| Formula | Symmetry | Case | Theory | Density of states N(E) averaged over approximately E$_{F}$ ± 0.4 eV [states/eV per atom] |
|---|---|---|---|---|
| BaAuGe | P63/mmc | Rb substituting for Ba, 12.5% Rb | HISS | 0.536 |